DFT results

At the HSE06 level, interstitial Ru in Si (charge +1, spin 1/2, about D2d symmetry, nucleus: Si with 4 Si at 2.35 to 2.36 Å, 4.53 Å from the atom with the most spin, mean of 4 alike) shows a net spin on the atom (in its Voronoi cell) of 0.017 electrons, a net s spin on the atom (in its PAW sphere) of 0.002 electrons and a net p spin on the atom (in its PAW sphere) of 0.007 electrons. At the PBEsol on HSE06 geometries level, a Cr dopant on a Si site in beta-Si₃N₄ in No. 176 (charge -1, spin 3/2, about Cs symmetry, nucleus: Si with 4 N at 1.66 to 1.74 Å, 2.97 Å from the atom with the most spin, mean of 2 alike) shows a net spin on the atom (in its Voronoi cell) of 0.029 electrons.